1. F on O's site in a stack of monoclinic HfO2(010) between TiN(001) electrodes with 3.7 more O per nm², site in the monoclinic-phase HfO2 film with 3 Hf bonds, 10.0 Å from the electrode's outermost plane at interface 1, 9.4×10¹³ cm⁻²: DFT (r2SCAN) (remark: one site in one model) defect charge state with E_F aligned to the electrode Fermi level 1 e, Bader charge transfer from defect to electrode, in electrons gained by the electrode 0.58, q_B(F), the net Bader charge -0.81 e, nearest-neighbor distance of the F atom, to Hf 2.16 Å